Calculated properties

According to r²SCAN+SOC, MnFeB8 in P2/m has a density of states within about 0.2 eV of the Fermi energy of 0.170 states/eV per atom, a highest spin moment of any atom of 0.724 μB and a magnitude of the largest atomic orbital magnetic moment of 0.001 μB.

At the r²SCAN0 level, LaCuF6 in R-3m shows a highest spin moment of any atom of 1.280 μB.

At the HSE level, Cs₂MnF₆ (cesium hexafluoromanganate(IV)) in P-3m1, No. 164 (+2% biaxial strain in the (0001) plane, other dimensions held) shows a highest spin moment of any atom of 2.890 μB.

At the r²SCAN level, Cu₆GaSb in Pmm2, No. 25 (+4.5% shear strain between [001] and [100]) shows a calculated E_gap of 0.00 eV.